Mg2Cu2SnSb (Pmn2_1), superlattice with 2/2 periodicity by GGA-PBEsol -> formation energy -0.2 eV atom⁻¹
HfMoC2 (P-3m1) by r²SCAN -> density of states within about 0.4 eV of the Fermi energy 0.385 states/eV per atom